formula  symmetry  system  theory  remark  ⁶⁹Ga isotropic hyperfine coupling [MHz]  Ga-69 dipolar hyperfine constant A_dip (A∥ = A_iso + 2A_dip) [MHz]
wurtzite GaN  No. 186  Mn(Ga)–Sn(Ga) pair, charge 0, spin 5/2, about C1 symmetry, nucleus: Ga with 4 N at 1.90 to 1.96 Å, 3.17 Å from the atom with the most spin, mean of 2 alike  hybrid DFT (HSE06)  the isotropic part lacks core polarization  9.01  0.62